DFT (r2SCAN) predicts that MgTlLiF6 in P42nm has an EFG tensor eigenvalue V_zz for Mg of 0.55 ×10²¹ V/m², an electric field gradient asymmetry η at the magnesium nucleus of 0.74, a magnitude of the Mg quadrupole coupling constant of 2.67 MHz and a highest Mg NQR frequency of 0.737 MHz.

r2SCAN+rVV10 predicts that Sr2PdAu3Bi4 in P-4m2 has a CIE 1976 lightness of 75, a CIE 1976 a* coordinate of 1, a colour coordinate b* of 1 and a C*_ab of 2.

DFT (r2SCAN) gives Zn3Fe in Pm-3m a volume-normalised absorption cross-section of a small spherical particle in water over 400–700 nm of 16 μm²/μm³ and a volume-normalised absorption cross-section of a small spherical particle in water over 700–1350 nm of 8.8 μm²/μm³.

DFT (r2SCAN) predicts that Ce3BO3S3 in P-1 has an electron density-of-states effective mass of 1.0 m_e, an effective conduction band density of states (300 K) of 2.5e+19 per cm³, an energy separation to the next conduction band of the same spin of 0.25 eV, an energy of the opposite-spin conduction band minimum above the CBM of 0.14 eV, a m_h* (DOS) of 22 m_e and an effective density of states in the valence band at 300 K of 2.5e+21 per cm³.

DFT (r2SCAN) predicts that K2ZrAs2O8 in P-3 has an average volume per atom of 17 Å^3/atom.

DFT (r2SCAN) predicts that ZnCu2SbS4 in I-42m has an average volume per atom of 20 Å^3/atom.

DFT (r2SCAN) predicts that TiHf2Sr3O9 in P-3m1 has a magnitude of the Ti quadrupole coupling constant of 1.83 MHz and a highest Ti NQR frequency of 0.393 MHz.

r2SCAN+U gives FeAgO3 in R-3 a ρ of 6.23 g/cm3.

DFT (r2SCAN) gives SrPdSn2Si in I4mm an average volume per atom of 23 Å^3/atom.

r2SCAN+rVV10 predicts that Sc2CeBr6 in C2/m has an electron effective mass m* (in-plane) of 1.3 m_e, an electron density-of-states effective mass of 2.5 m_e, an effective conduction band density of states (300 K) of 9.6e+19 per cm³, an energy separation to the next conduction band of the same spin of 0.06 eV, a hole effective mass of 10 m_e and a hole eff. mass (in-plane) of 7.6 m_e.

r2SCAN+rVV10 predicts that YSr5S6 in C2/m has a 450 nm reflectance of 12 %, a 550 nm reflectance of 9 %, a 633 nm reflectance of 7 % and a 650 nm reflectance of 6 %.

r2SCAN+rVV10 predicts that Sr2CsCl5 in Immm has a calculated E_g^dir of 5.32 eV.